First-principles data

Co3RhSi2 (P4/nmm) by DFT-r2SCAN => mean atomic volume 11.7 Å³/atom
SrMg$_4$O$_5$ (P2$_1$/m, no. 11) by DFT-r2SCAN => mean atomic volume 11.3 Å³/atom
ZrVSbO$_7$ (Cc, no. 9) by r²SCAN+rVV10 => mean atomic volume 11.5 Å³/atom
BiRuO$_3$ (Cc, no. 9) by DFT-r2SCAN => mean atomic volume 12.3 Å³/atom
KCl$_4$F$_5$ (I4/m, no. 87) by DFT-r2SCAN => mean atomic volume 21.1 Å³/atom
ScAs$_3$Se$_6$ (P2$_1$/m, no. 11) by r²SCAN+rVV10 => mean atomic volume 24.8 Å³/atom
Ti$_5$Si$_2$O (Pbam, no. 55) by DFT-r2SCAN => mean atomic volume 14.0 Å³/atom
Ti$_2$Nb$_3$C (C2, no. 5) by DFT-r2SCAN => mean atomic volume 15.5 Å³/atom
YThAu$_2$AlSn (P$\bar{4}$m2, no. 115) by HSEsol => mean atomic volume 24.8 Å³/atom
Hg$_5$GaP$_2$O (P$\bar{1}$, no. 2) by r²SCAN+rVV10 => mean atomic volume 22.9 Å³/atom
BaZr$_4$Si$_2$ (Aea2, no. 41) by DFT-r2SCAN => mean atomic volume 26.6 Å³/atom
ScRuSn$_2$ (Pnma, no. 62) by DFT-r2SCAN => mean atomic volume 19.9 Å³/atom
Sc2CSe (R-3m) by DFT-r2SCAN => mean atomic volume 16.3 Å³/atom
Cr$_2$InSi (P$\bar{1}$, no. 2) by DFT-r2SCAN => mean atomic volume 16.2 Å³/atom
Cu$_3$SnO$_5$ (Cm, no. 8) by r²SCAN+rVV10 => mean atomic volume 11.4 Å³/atom
ScMoO$_2$ (P$\bar{1}$, no. 2) by DFT-r2SCAN => mean atomic volume 12.4 Å³/atom